Crystal & Symmetry & Case & Theory & Remark & Result \\
\hline
bare copper(111) & - & reaction Ta(NMe2)5 → Ta(NMe2)4* + NMe2* (Ta(NMe2)5 = pentakis(dimethylamido)tantalum) at a full inhibitor layer of acetic acid (bound by AcOH → C2H3O2* + ½ H2; 6.7 per nm²), 1.48 nm² supercell, gas pressure 10 Pa & transition-state theory on rev-vdW-DF2//r²SCAN+rVV10 & not checked against measurements; a surface atom is drawn up, over an unknown barrier; from a constrained structure, not a true saddle; the inhibitors move aside, over an unknown barrier; with estimated vibrations & common logarithm of the forward reaction rate coefficient (per second, from the adsorbed state) at 250 °C -6.8 \\
loss of one H atom from adsorbed SiH$_{2}$I$_{2}$ to the surface, forming SiHI$_{2}$* and H*, on Si-terminated CoSi$_{2}$(111) & - & - & harmonic transition-state theory on RPBE//rev-vdW-DF2 & the saddle is mainly another motion than the bond's breaking; the reactant is unbound in this method, so this means little & log10(k$_{1}$/s⁻¹), forward step, T = 200 °C 9.9; log10(k$_{1}$/s⁻¹), forward step, T = 300 °C 10.3; log10(k$_{1}$/s⁻¹), forward step, T = 400 °C 10.6 \\
cubic indium monoarsenide & F$\bar{4}$3m & substitutional zirconium impurity at the indium site, 1E20 defects/cc, defect charge +1, free-carrier scattering off & HSE06 (partly with r²SCAN force constants) + T-matrix and Boltzmann transport & the same calculation in r2SCAN missed its lab check on dopants that give free carriers; the defect's scattering is probably a little low & mean phonon-defect scattering rate at 0.5 THz (force-constant perturbation only) 0.14 ns⁻¹; mean phonon-defect scattering rate at 1 THz (force-constant perturbation only) 4.1 ns⁻¹; mean phonon-defect scattering rate at 1.5 THz (force-constant perturbation only) 34 ns⁻¹; mean phonon-defect scattering rate at 2 THz (force-constant perturbation only) 37 ns⁻¹ \\
nitrided SiO$_{2}$ on the (0001) and (000-1) faces of 4H-SiC & - & O atom (bonded to 1 H at 0.97 Å and 1 Si at 1.60 Å with an angle of 125°; bonded to the added H; 1.2 Å into the amorphous SiO2 from the interface at the C face (000-1) of 4H-SiC) at interstitial H (charge 0; spin moment 1 μB; 1.0 Å into the amorphous SiO2 from the interface at the C face (000-1) of 4H-SiC) in a stack & r²SCAN ΔSCF on HSE06 geometries & atoms' shifts narrowly missed their lab check; one small model of the interface; the mean of any spin-split line; the H stays a proton, with its electrons on the stack's own atoms & XPS binding-energy shift of O 1s from the same atom's defect-free value -0.01 eV \\
the 180° domain wall on (10-10) in wurtzite GaN & - & the zigzag inversion boundary IDB* & r²SCAN+rVV10 & not checked against measurements & σ$_{DW}$ 342.5 mJ/m²; domain-wall migration barrier per unit area 555.9 mJ/m²; critical field for barrierless motion of the entire domain wall at 0 K 28 MV/cm; ΔP across the domain wall 268.4 μC/cm2 \\
SiFI$_{2}$* ⟶ SiFI* + I* dissociation on the mixed Ru/Si-terminated (110) facet of RuSi (CsCl type) & - & - & rev-vdW-DF2 & this method missed its lab check & activation energy from the adsorbed reactant 0.32 eV \\
reaction [Ga(H$_{2}$O)$_{6}$]³⁺ + CH$_{3}$S⁻ ⇌ [Ga(CH$_{3}$S)(H$_{2}$O)$_{5}$]²⁺ + H$_{2}$O in aqueous solution & - & ligand, in any protonation state: methanethiolate & PBE0-D3(BJ)/SMD//B3LYP-D4 with no outer waters & the same calculation in ωB97M-V/SMD missed its lab check; the method's mean absolute error on like measurements is 8.8 log units & log10 of the association constant at 25 °C 23.1 \\
alpha-aluminium oxide & R$\bar{3}$c & substitutional phosphorus impurity at the aluminum site, 1E20 defects/cc, defect charge +2, free-carrier scattering off & HSE06 (partly with r²SCAN force constants) + T-matrix and Boltzmann transport & the same calculation in r2SCAN missed its lab check on dopants that give free carriers; the defect's scattering is probably a little low & mean phonon-defect scattering rate at 2 THz (force-constant perturbation only) 0.19 ns⁻¹; mean phonon-defect scattering rate at 3 THz (force-constant perturbation only) 1.2 ns⁻¹; mean phonon-defect scattering rate at 4 THz (force-constant perturbation only) 4.7 ns⁻¹; mean phonon-defect scattering rate at 6 THz (force-constant perturbation only) 68 ns⁻¹; mean phonon-defect scattering rate at 8 THz (force-constant perturbation only) 99 ns⁻¹; mean phonon-defect scattering rate at 12 THz (force-constant perturbation only) 130 ns⁻¹ \\
clean (110) surface of molybdenum & - & surface Mo atom (bonded to 10 Mo, and to S of the adsorbate; level with the adsorbate-free surface's top heavy atom; one of 3 alike) beside reacted H2S (split into S (on Mo) and 2 × H (on Mo)), adsorbate coverage of 0.89 per nm² & RPBE ΔSCF on r²SCAN+rVV10 geometries & other products may be lower & E$_{B}$(Mo 3d5/2) (E$_{F}$ = 0, calibrated to one experimental line) 227.79 eV; molybdenum 3d5/2 core-electron binding energy shift (ΔCEBE) from the same level in the substrate -0.10 eV \\
monoclinic InGaZnO$_{4}$ (indium gallium zinc oxide) & P2/m & zinc-site vacancy, chemically ordered cations, lowest-energy relaxed structure in each charge state & HSE & not checked against measurements & relaxation volume (charge state -2, electron reservoir at the VBM) -1.0 Å^3; relaxation volume at charge -2, Fermi level at the bottom of the conduction band -8.4 Å^3; strain derivative of the defect formation energy, dE_f/dε, for biaxial tension in the (001) plane, q = -2, E$_{F}$ at the VBM -146 meV/%; dE^f/dε under [100] uniaxial tension, charge state -2, E$_{F}$ = E$_{V}$ -39 meV/% \\
amorphous In-Ga-Zn oxide (In:Ga:Zn = 1:3:6) & - & O atom (of a hydroxyl; neighbours Ga at 1.90 Å (which has 4 O), Zn at 2.08 Å (4 O), Zn at 2.18 Å (4 O); H at 1.005 Å; 1.01 Å from the defect) at interstitial H (charge -1; as a hydroxyl; nearest metals Ga at 2.3 Å, Zn at 2.4 Å, Zn at 2.7 Å, Zn at 2.8 Å and In at 3.0 Å) & r²SCAN ΔSCF & a learned potential made the glass; metals trap two of the electrons, and in HSE06 such forms are almost never as stable as charge +1; without the cell's charged background, about 0.2 eV higher per unit of positive charge & O 1s binding energy relative to the average for oxygen in the defect-free film 2.00 eV \\
gaseous AlBr3(PMe3) & - & name: tribromo(trimethylphosphine)aluminium & binary-encounter-Bethe (BEB) theory on Hartree-Fock orbitals with an ωB97M-V threshold & not checked against measurements & total electron impact ionisation cross-section at 70 eV 26.2 Å²; total electron impact ionisation cross-section at 100 eV 24.7 Å²; total electron impact ionisation cross-section at 200 eV 18.7 Å²; total electron impact ionisation cross-section at 500 eV 10.5 Å²; total electron impact ionisation cross-section at 1000 eV 6.29 Å² \\